Task: estimate the r2SCAN with spin–orbit coupling result for the barium aluminum germanide BaAl2Ge2 in Pnma (remark: The undoped crystal's own electrons and holes change the coefficient by 10 μV/K or more up to 10²⁰ per cm³ at 300 K, up to 10²⁰ at 600 K and up to 10²⁰ at 900 K, and the second set's often at heavier doping and lower temperature too. Those values, of which some even have their sign reversed, hang on the overlap, and on giving electrons and holes the same relaxation time. r2SCAN can close a real gap. HSE06 gives these bands no gap).
Answer: undoped Seebeck coefficient at room temperature in the density-of-states scattering model -34 uV/K, undoped Seebeck coefficient at 600 K in the density-of-states scattering model -52 uV/K and undoped Seebeck coefficient at 900 K in the density-of-states scattering model -56 uV/K

Q: What does HSE06 with spin–orbit coupling give for Bi2PdO4 in P4/ncc?
A: The intrinsic a-axis thermopower at 900 K is -871 uV/K and the Seebeck coefficient along c at zero doping and T = 900 K is 490 uV/K.

Q: What does r2SCAN give for plattnerite (PbO2) (remark: may be too low, without LO-TO splitting)?
A: The ω_max is 642 cm⁻¹.

Task: estimate the r2SCAN result for the zinc hafnium fluoride ZnHfF6 in Fm-3m (remark: has imaginary modes).
Answer: ε_∞ 2.07, index of refraction (n) 1.44, double refraction 0.000, reflectivity below the band gap 0.032, electronic contribution to the polarizability 8.13 Å³ per formula unit and highest infrared-active longitudinal optical mode frequency 623 cm⁻¹

Task: estimate the r2SCAN result for IrAsTe in P2_13.
Answer: computed min. direct gap (incl. SOC) 1.54 eV

Task: estimate the r2SCAN result for ordered Zr0.75Ti0.25N in R-3m.
Answer: ω_max 539 cm⁻¹, average phonon frequency 340 cm⁻¹, Debye temperature from the first moment of the phonon density of states 653 K, largest phonon band gap 177 cm⁻¹, zero-point energy correction 63.3 meV per atom and constant-volume specific heat (Cv, 298 K) 0.415 J/g·K

Q: What does r2SCAN with spin–orbit coupling give for the Th-Rh compound ThRh2 in P6_3/mmc (remark: The undoped crystal's own electrons and holes change the coefficient by 10 μV/K or more up to 10²¹ per cm³ at 300 K, up to 10²¹ at 600 K and up to 10²¹ at 900 K, and the second set's often at heavier doping and lower temperature too. Those values, of which some even have their sign reversed, hang on the overlap, and on giving electrons and holes the same relaxation time. HSE06 gives these bands no gap)?
A: The ratio of electrical conductivity to relaxation time at room temperature without doping is 78 ×10¹⁸ per Ω m s, the ratio of electrical conductivity to relaxation time at 600 K without doping is 81 ×10¹⁸ per Ω m s and the ratio of electrical conductivity to relaxation time at 900 K without doping is 86 ×10¹⁸ per Ω m s.

Task: estimate the r2SCAN result for the copper magnesium oxide CuMgO2 in I4_1/amd.
Answer: vibrational free energy F_vib at T = 50 K 65 meV per atom, vibrational free energy F_vib at T = 100 K 64 meV per atom, vibrational free energy F_vib at T = 200 K 57 meV per atom, vibrational free energy F_vib at T = 298 K 43 meV per atom, vibrational free energy F_vib at T = 600 K -38 meV per atom and vibrational free energy F_vib at T = 1000 K -201 meV per atom

Task: estimate the HSE06 with spin–orbit coupling result for p-type carriers in ordered GeTe0.5Se0.5 in Pm.
Answer: thermopower at 900 K for a doping level of 1e+18 cm⁻³ 67 uV/K, thermopower at 900 K for a doping level of 1e+19 cm⁻³ 155 uV/K, thermopower at 900 K for a doping level of 1e+20 cm⁻³ 211 uV/K and thermopower at 900 K for a doping level of 1e+21 cm⁻³ 94 uV/K

Q: What does r2SCAN+rVV10 give for the barium magnesium arsenide Ba3Mg2As4 in C2/m?
A: The Ba RMS displacement per axis at 0 K is 0.041 Å, the Mg RMS displacement per axis at 0 K is 0.058 Å and the As RMS displacement per axis at 0 K is 0.045 Å.

Q: What does r2SCAN with spin–orbit coupling give for conduction-band electrons in cesium platinum hydride Cs3PtH5 in P4/mbm?
A: The thermopower at 600 K for a doping level of 1e+18 cm⁻³ is -633 uV/K, the thermopower at 600 K for a doping level of 1e+19 cm⁻³ is -435 uV/K, the thermopower at 600 K for a doping level of 1e+20 cm⁻³ is -242 uV/K and the thermopower at 600 K for a doping level of 1e+21 cm⁻³ is -81 uV/K.

Task: estimate the r2SCAN+rVV10 result for the manganese chromium selenide Mn2CrSe6 in C2/m (T = 600 K).
Answer: Λ_median of heat-carrying phonons 26 nm, median velocity of the phonons responsible for heat conduction 2.2 km s⁻¹ and median phonon lifetime (heat-carrying modes) 9.9 ps

Task: estimate the r2SCAN with spin–orbit coupling result for p-type carriers in ordered GaSb0.5P0.5 in P-4m2 (remark: The undoped crystal's own electrons and holes change the coefficient by 10 μV/K or more up to 10¹⁸ per cm³ at 600 K and up to 10¹⁹ at 900 K, and the second set's often at heavier doping and lower temperature too. Those values, of which some even have their sign reversed, hang on the gap, and on giving electrons and holes the same relaxation time. r2SCAN usually makes a gap too narrow. HSE06 gives these bands a gap of 0.68 eV).
Answer: thermopower at 600 K for a doping level of 1e+18 cm⁻³ 361 uV/K, thermopower at 600 K for a doping level of 1e+19 cm⁻³ 279 uV/K and thermopower at 600 K for a doping level of 1e+20 cm⁻³ 149 uV/K

Task: estimate the r2SCAN result for the chromium rhodium arsenide CrRhAs in P-62m.
Answer: u_rms of Cr along c at 298 K 0.077 Å, rms displacement of Cr perpendicular to c at 298 K 0.090 Å, u_rms of Rh along c at 298 K 0.086 Å, rms displacement of Rh perpendicular to c at 298 K 0.068 Å, u_rms of As along c at 298 K 0.077 Å and rms displacement of As perpendicular to c at 298 K 0.069 Å

Q: What does r2SCAN give for Am2Ge2O7 in Fd-3m (T = 600 K)?
A: The phonon thermal conductivity (κ_ph) is 4.0 W/m·K, the lattice thermal conductivity κ_pure of isotopically pure material is 4.0 W/m·K, the lattice thermal conductivity including grain-boundary scattering (100 nm grains) is 3.1 W/m·K, the thermal diffusivity due to phonons is 1.2 mm²/s, the constant-volume heat capacity is 3.30 MJ/(m³ K) and the heat-capacity-weighted mean anharmonic linewidth relative to frequency (%) is 4.2.

Q: What does r2SCAN give for BaZnBO3F in P-6?
A: The vibrational free energy F_vib at T = 50 K is 75 meV per atom, the vibrational free energy F_vib at T = 100 K is 73 meV per atom, the vibrational free energy F_vib at T = 200 K is 60 meV per atom, the vibrational free energy F_vib at T = 298 K is 40 meV per atom, the vibrational free energy F_vib at T = 600 K is -56 meV per atom and the vibrational free energy F_vib at T = 1000 K is -237 meV per atom.

Task: estimate the PBEsol with spin–orbit coupling result for the Zr-Rh-Ir-In compound Zr3RhIrIn3 in P-6.
Answer: phonon cutoff energy 29 meV

Q: What does HSE06 with spin–orbit coupling give for p-type carriers in strontium platinum titanium oxide Sr2PtTiO6 in I4/m?
A: The thermopower at room temperature for a doping level of 1e+18 cm⁻³ is 694 uV/K, the thermopower at room temperature for a doping level of 1e+19 cm⁻³ is 496 uV/K, the thermopower at room temperature for a doping level of 1e+20 cm⁻³ is 305 uV/K and the thermopower at room temperature for a doping level of 1e+21 cm⁻³ is 137 uV/K.

Q: What does r2SCAN with spin–orbit coupling give for the yttrium tungsten boride YWB4 in Pbam (remark: The undoped crystal's own electrons and holes change the coefficient by 10 μV/K or more up to 10¹⁸ per cm³ at 300 K, up to 10¹⁹ at 600 K and up to 10²⁰ at 900 K, and the second set's often at heavier doping and lower temperature too. Those values, of which some even have their sign reversed, hang on the gap, and on giving electrons and holes the same relaxation time. r2SCAN usually makes a gap too narrow. HSE06 gives these bands a gap of 0.44 eV)?
A: The Seebeck coefficient along c at zero doping and T = 300 K is 266 uV/K, the Seebeck coefficient along c at zero doping and T = 600 K is 128 uV/K and the Seebeck coefficient along c at zero doping and T = 900 K is 53 uV/K.

Task: estimate the r2SCAN+U result for the tantalum vanadium oxide TaVO4 in C2/m (T = 300 K).
Answer: wavenumber below which modes carry 50% of the heat in a polycrystal with 100 nm grains 94 cm⁻¹ and wavenumber below which modes carry 90% of the heat in a polycrystal with 100 nm grains 302 cm⁻¹

Q: What does r2SCAN give for MnP-type PtGe?
A: The dω/dP of the highest-frequency phonon is 1.9 cm-1/GPa, the mode Grüneisen parameter γ(ω_max) is 1.23, the lowest Grüneisen parameter among modes from 50 cm-1 upward is 1.23 and the bulk modulus is 160 GPa.

Q: What does r2SCAN+rVV10 and r2SCAN give for the cadmium beryllium telluride CdBeTe2 in Cm?
A: The Froehlich coupling parameter of the electron polaron is 0.341, the conduction-band polaron binding energy is 9.1 meV, the effective mass of the electron polaron is 0.18 m_0, the hole polaron coupling constant (Froehlich alpha) is 0.554, the E_b (hole polaron) is 15 meV and the polaronic hole mass is 0.37 m_0.

Task: estimate the r2SCAN+U+rVV10 result for FrFeCl3 in C2/c.
Answer: formation energy relative to the convex hull 0.0 meV per atom, density 4.60 g/cm^3 and formation energy per atom including spin-orbit coupling -1.706 eV/atom

Task: estimate the r2SCAN with spin–orbit coupling result for p-type carriers in tantalum vanadium oxide TaVO5 in Pnma.
Answer: highest power factor normalised by the relaxation time at room temperature 13 ×10¹⁰ W/(m K² s), highest power factor normalised by the relaxation time at 600 K 20 ×10¹⁰ W/(m K² s) and highest power factor normalised by the relaxation time at 900 K 23 ×10¹⁰ W/(m K² s)